DFT results

Cu2GaAlTe4 [I-42m, No. 121], substitutional Pb on the Cu site, 1-in-8 replacement / PBEsol / calculated gap between filled and empty levels 0.000 eV
ScZr2Bi (010) surface [Cmcm, No. 63], 10.4-Å-thick slab / HSE06 / work function 2.84 eV
AgGaTe2 [R3m], (11-20) surface, 4.4 Å film / rMS-RPBEl / electron affinity 3.53 eV
LaRuSn [C2/m], neutral Ru interstitial, 36-atom cell, from the pure elements / rev-vdW-DF2 (remark: doubtful: it includes the strain energy of another functional's geometry) / defect formation energy 2.23 eV
PtCoO2 [R-3m, No. 166], substitutional Na on the Co site, 1-in-7 replacement / LDA (remark: doubtful: it includes the strain energy of another functional's geometry) / substitution energy 0.30 eV
CaLa2Ir (11-20) surface [R-3m, No. 166], 6.2-Å-thick slab / HSE06 (remark: doubtful: it includes the strain energy of another functional's geometry) / surface energy 0.79 J/m2
Pt4GaSi [P4/mmm, No. 123] / PBEsol / density of states within about 0.4 eV of the Fermi level 0.196 states/eV per atom
Cd2ZnS2Te (010) surface [Cm, No. 8], 4.1-Å-thick slab / BEEF-vdW (remark: doubtful: it includes the strain energy of another functional's geometry) / surface energy 0.25 J/m2
Ti2Nb5Mo (100) surface [I4/mmm, No. 139], 9.1-Å-thick slab / rev-vdW-DF2 / density of states within about 0.2 eV of the Fermi level 1.419 states/eV per atom
Zr6ZnSb2 [P31m], neutral Zr vacancy (11-fold site), 27-atom cell / r2SCAN+SOC / density of states within about 0.4 eV of the Fermi level 0.824 states/eV per atom
Ca2AlGeAs [P-1, No. 2], substitutional P on the As site, 1-in-6 replacement / AM05 (remark: doubtful: it includes the strain energy of another functional's geometry) / substitution energy -0.02 eV
LaCuZnGa2 [I-4m2, No. 119] / r2SCAN / lattice constant a 4.287 Å / lattice constant c 10.30 Å / density 7.146 g/cm³ / mean distance to the nearest neighbour 2.666 Å / shortest distance between two atoms 2.511 Å